Computed values

1. KTlMn₂Cl₆ in C2/c: r2SCAN+U+rVV10 normalized first moment of the occupied Mn 3d projected density of states about the VBM -2.42 eV, Cl 3p electron count per atom (filled states) 5.6, normalized first moment of the occupied Cl 3p projected density of states about the VBM -1.78 eV